La4SiO8 [Pnma], F on O's site, site 8d at 0.0 0.51 0.26 by r2SCAN with HSE06 band edges -> unpaired electrons (charge +1) 0.00, unpaired electrons (charge 0) 1, unpaired electrons (charge -1) 0.00
ordered Ga0.5Al0.5P [R3m], P vacancy defect, Wyck. 3a, frac. coords. 0 0 0.62 by r2SCAN with HSE06 band edges (remark: further charges may be stable) -> unpaired electrons (charge +3) 0.00, unpaired electrons (charge +1) 0.00, unpaired electrons (charge 0) 1, unpaired electrons (charge -1) 0.00, unpaired electrons (charge -2) 1
Y2Hf2O5Se2 [I4/mmm], Mg substitutional on Y by r2SCAN with HSE06 band edges (remark: further charges may be stable) -> unpaired electrons (charge 0) 1, unpaired electrons (charge -1) 0.00
barium arsenide BaAs2 [Pc], Te substitutional on As, Wyck. 2a, frac. coords. 0.9 0.35 0.71 by r2SCAN+rVV10 with HSE06 band edges -> unpaired electrons (charge +1) 0.00, unpaired electrons (charge 0) 1, unpaired electrons (charge -1) 0.00
Tb3WO6(BO3) [P63], Si on B's site by r2SCAN with HSE06 band edges -> unpaired electrons (charge +1) 0.00, unpaired electrons (charge 0) 1, unpaired electrons (charge -1) 0.00
BeCdGe2P4 [I-4], Mn substitutional on Ge, Wyckoff position 2d (0, 0.5, 0.75) by r2SCAN with HSE06 band edges -> unpaired electrons (charge +1) 2, unpaired electrons (charge 0) 3, unpaired electrons (charge -1) 4, unpaired electrons (charge -2) 5
C8H14ClGaN6S2 [P-1], Cl vacancy defect by r2SCAN+rVV10 with HSE06 band edges -> unpaired electrons (charge +1) 0.00, unpaired electrons (charge 0) 1
NdMoO4Br [P-1], Br vacancy defect, Wyckoff 2i, at 0.24 0.03 0.48 in direct coordinates by r2SCAN with HSE06 band edges (remark: further charges may be stable) -> unpaired electrons (charge +1) 0.00, unpaired electrons (charge 0) 1
CaSb10O10S6 [C2/c], O on S's site, site 8f at 0.17 0.07 0.31 by r2SCAN with HSE06 band edges (remark: further charges may be stable; The perfect crystal gains by a distortion that a defect or a carrier set off in another calculation, so it is probably unstable at 0 K, and these numbers are for the undistorted form) -> unpaired electrons (charge +1) 1, unpaired electrons (charge 0) 0.00
3C-SiC [F-43m], F on C's site by r2SCAN with HSE06 band edges (remark: further charges may be stable) -> unpaired electrons (charge +3) 0.00, unpaired electrons (charge +2) 1, unpaired electrons (charge +1) 0.00
copper zinc aluminum telluride CuZn2AlTe4 [I-42m], In substitutional on Zn by r2SCAN+rVV10 with HSE06 band edges -> unpaired electrons (charge +1) 0.00, unpaired electrons (charge 0) 1, unpaired electrons (charge -1) 0.00
ThNF (thorium nitride fluoride) [R-3m], Th interstitial by r2SCAN with HSE06 band edges (remark: further charges may be stable) -> unpaired electrons (charge +4) 0.00, unpaired electrons (charge +3) 1, unpaired electrons (charge +2) 2, unpaired electrons (charge +1) 1, unpaired electrons (charge 0) 0.00
parawollastonite (calcium metasilicate) [P21/c], La substitutional on Ca, on the 4e position, fractional coordinates 0.26, 0.12, 0.6 by r2SCAN with HSE06 band edges (remark: further charges may be stable) -> unpaired electrons (charge +1) 0.00, unpaired electrons (charge 0) 1
K2TeO3 (potassium tellurite) [P-3], O interstitial by r2SCAN with HSE06 band edges (remark: further charges may be stable) -> unpaired electrons (charge 0) 0.00, unpaired electrons (charge -1) 1, unpaired electrons (charge -2) 0.00
Ca4GeN4 [P21/c], N interstitial by r2SCAN with HSE06 band edges -> unpaired electrons (charge +2) 1, unpaired electrons (charge +1) 2, unpaired electrons (charge 0) 1, unpaired electrons (charge -1) 0.00
ordered MgTe0.5Se0.5 [I-42d], F substitutional on Te by r2SCAN+rVV10 with HSE06 band edges -> unpaired electrons (charge +1) 0.00, unpaired electrons (charge 0) 1, unpaired electrons (charge -1) 0.00